Computed values

gaseous CF3C≡CF, name: tetrafluoropropyne
functional: ωB97X-D3(BJ)
minimum Hirshfeld charge on a single F atom: -0.07 e
most positive fluorine Hirshfeld atomic charge: 0.03 e
minimum Hirshfeld charge on a single C atom: -0.13 e
most positive carbon Hirshfeld atomic charge: 0.23 e

gaseous C3F6⁺, doublet, cation of: hexafluoropropene
functional: ωB97X-D3(BJ)
minimum Hirshfeld charge on a single F atom: -0.02 e
most positive fluorine Hirshfeld atomic charge: 0.10 e
minimum Hirshfeld charge on a single C atom: 0.17 e
most positive carbon Hirshfeld atomic charge: 0.34 e
min. Hirshfeld spin on one F atom: 0.00
most positive spin population of an individual fluorine atom from Hirshfeld analysis: 0.14

gaseous n-C4F9⁺, singlet, cation of: nonafluorobutyl radical
functional: ωB97X-D3(BJ)
minimum Hirshfeld charge on a single F atom: -0.06 e
most positive fluorine Hirshfeld atomic charge: 0.13 e
minimum Hirshfeld charge on a single C atom: 0.14 e
most positive carbon Hirshfeld atomic charge: 0.39 e

gaseous C2F3Br⁻, doublet, anion of: bromotrifluoroethylene
functional: ωB97X-D3(BJ)
minimum Hirshfeld charge on a single F atom: -0.12 e
most positive fluorine Hirshfeld atomic charge: -0.10 e
minimum Hirshfeld charge on a single C atom: -0.14 e
most positive carbon Hirshfeld atomic charge: 0.01 e
Hirshfeld charge q(Br): -0.54 e
min. Hirshfeld spin on one F atom: -0.01